When Se on O's site in α-Al2O3 in R-3c (charge +4, Se relaxed off the site, like an interstitial beside a vacancy, no free-carrier scattering, averaged over directions) is calculated with HSE06 (partly with r²SCAN force constants) + T-matrix and Boltzmann transport (remark: the same calculation in r2SCAN missed its lab check on dopants that give free carriers; the defect's scattering is probably a little low), the κL at 300 K with 1 × 10¹⁷ defects/cm³ is 37.3 W/mK, the phononic thermal conductivity at 300 K with 1 × 10¹⁸ defects per cubic centimeter is 36.9 W/mK, the κL at 300 K with 1 × 10¹⁹ defects/cm³ is 33.9 W/mK, the phonon thermal conductivity at 300 K and a defect density of 1 × 10²⁰ cm⁻³ is 22.0 W/mK and the lattice thermal conductivity κL (300 K, 1e21 defects/cm³) is 9.75 W/mK.
When a Sr_Zn center in ZnInGaO4 in R3m, no. 160 (ordered structure, neutral defect, directionally averaged) is calculated with HSE06 (partly with r²SCAN force constants) + T-matrix and Boltzmann transport (remark: the same calculation in r2SCAN missed its lab check; the real, disordered material conducts heat much less well), the κL at 300 K with 1 × 10¹⁷ defects/cm³ is 24.6 W/mK, the phononic thermal conductivity at 300 K with 1 × 10¹⁸ defects per cubic centimeter is 24.4 W/mK, the κL at 300 K with 1 × 10¹⁹ defects/cm³ is 22.7 W/mK, the phonon thermal conductivity at 300 K and a defect density of 1 × 10²⁰ cm⁻³ is 16.8 W/mK and the lattice thermal conductivity κL (300 K, 1e21 defects/cm³) is 8.78 W/mK.
When a Mn_Ga center in corundum-type Ga2O3 (q = +1, S = 3/2, n_def = 1×10²⁰ cm⁻³, without phonon–carrier scattering, orientational average) is calculated with r²SCAN + T-matrix and Boltzmann transport (remark: this method missed its lab check on dopants that give free carriers; the defect's scattering is probably a little low; leaves out scattering by the defect's spin or reorientation), the lattice thermal conductivity κL at 300 K for a boundary mean free path of 20 nm is 5.77 W/mK, the lattice thermal conductivity κL at 300 K for a boundary mean free path of 100 nm is 8.94 W/mK and the lattice thermal conductivity κL at 300 K for a boundary mean free path of 1000 nm is 13.2 W/mK.
We ran r²SCAN + T-matrix and Boltzmann transport on Zn on In's site in bixbyite In2O3 in Ia-3 (C2-symmetric In site, neutral, 1 unpaired electron, 1e20 defects/cm³) (remark: this method missed its lab check; leaves out scattering by the defect's spin or reorientation; the change in the bonds probably reaches beyond the atoms calculated; sensitive to a small gap between the defect's levels) and found that its lattice thermal conductivity κL at 300 K in the mass-only approximation for defect scattering is 13.2 W/mK and its LTC at 300 K with the defect modelled solely by changes in interatomic force constants is 12.2 W/mK.
When a Mo_B center in zinc blende BP in F-43m, no. 216 (1 × 10²⁰ cm⁻³ neutral defects, each with 1 unpaired spin) is calculated with HSE06 (partly with r²SCAN force constants) + T-matrix and Boltzmann transport (remark: the same calculation in r2SCAN missed its lab check; leaves out scattering by the defect's spin or reorientation; rough, as its electronic state depends on the k-points; the force constants are rough), the lattice thermal conductivity κL at 300 K for a boundary mean free path of 20 nm is 26.1 W/mK, the lattice thermal conductivity κL at 300 K for a boundary mean free path of 100 nm is 54.4 W/mK and the lattice thermal conductivity κL at 300 K for a boundary mean free path of 1000 nm is 83.9 W/mK.
When a Zn_i center in GaSb (neutral charge state, defect density 1×10²⁰ cm⁻³) is calculated with r²SCAN + T-matrix and Boltzmann transport (remark: this method missed its lab check), the LTC at 300 K with the defect modelled as massless and altering only the interatomic force constants is 17.9 W/mK.
When Cr on Zn's site in wurtzite ZnO in P63mc (charge +1, 3 unpaired electrons, no free-carrier scattering, 1e20 defects/cm³, averaged over directions) is calculated with PBEsol (partly with r²SCAN force constants) + T-matrix and Boltzmann transport (remark: the same calculation in r2SCAN missed its lab check on dopants that give free carriers; the defect's scattering is probably a little low; leaves out scattering by the defect's spin or reorientation; the force constants are rough; sensitive to a small gap between the defect's levels), the lattice thermal conductivity κL at 300 K for a boundary mean free path of 20 nm is 8.40 W/mK, the lattice thermal conductivity κL at 300 K for a boundary mean free path of 100 nm is 14.4 W/mK and the lattice thermal conductivity κL at 300 K for a boundary mean free path of 1000 nm is 21.3 W/mK.
When Co on Al's site in wurtzite AlN in P63mc (charge +1, 5 unpaired electrons, no free-carrier scattering, 1e20 defects/cm³) is calculated with PBEsol (partly with r²SCAN force constants) + T-matrix and Boltzmann transport (remark: the same calculation in r2SCAN missed its lab check on dopants that give free carriers; the defect's scattering is probably a little low; leaves out scattering by the defect's spin or reorientation), the lattice thermal conductivity perpendicular to the c axis at 300 K is 171 W/mK and the c-axis lattice thermal conductivity κL at 300 K is 164 W/mK.
When a Zn_Si center in 4H-SiC (4H phase, 1×10²⁰ cm⁻³ defects on Si h sites, charge state -1, 1 unpaired spin each, without free-carrier scattering, orientationally averaged) is calculated with HSE06 (partly with r²SCAN force constants) + T-matrix and Boltzmann transport (remark: the same calculation in r2SCAN missed its lab check on dopants that give free carriers; the defect's scattering is probably a little low; leaves out scattering by the defect's spin or reorientation; rough, as its electronic state depends on the k-points), the LTC at 300 K with the defect modelled solely by changes in interatomic force constants is 246 W/mK.
We ran PBEsol (partly with r²SCAN force constants) + T-matrix and Boltzmann transport on a Cd_Si center in β-Si3N4 (defects of charge -2 at 1×10²⁰ cm⁻³, no scattering by free electrons or holes, mean over crystal directions) (remark: the same calculation in r2SCAN missed its lab check on dopants that give free carriers; the defect's scattering is probably a little low; this method makes the pure crystal's conductivity far too high) and found that its LTC at 300 K with the defect modelled solely by changes in interatomic force constants is 61.6 W/mK.
We ran r²SCAN + T-matrix and Boltzmann transport on Gd on C's site in C in Fd-3m (neutral, 1 unpaired electron, 1e20 defects/cm³) (remark: this method missed its lab check; leaves out scattering by the defect's spin or reorientation; the force constants are rough; its structure depends on the supercell's size) and found that its lattice thermal conductivity κL at 300 K for a boundary mean free path of 20 nm is 57.4 W/mK, its lattice thermal conductivity κL at 300 K for a boundary mean free path of 100 nm is 139 W/mK and its lattice thermal conductivity κL at 300 K for a boundary mean free path of 1000 nm is 229 W/mK.
We ran HSE06 (partly with r²SCAN force constants) + T-matrix and Boltzmann transport on a Ta_i center in Si (1 × 10^20 defects per cm^3, each with charge +2 and 3 unpaired electrons, no phonon scattering by free carriers) (remark: the same calculation in r2SCAN missed its lab check on dopants that give free carriers; leaves out scattering by the defect's spin or reorientation) and found that its lattice thermal conductivity κL at 300 K for a boundary mean free path of 20 nm is 11.1 W/mK, its lattice thermal conductivity κL at 300 K for a boundary mean free path of 100 nm is 18.3 W/mK and its lattice thermal conductivity κL at 300 K for a boundary mean free path of 1000 nm is 25.5 W/mK.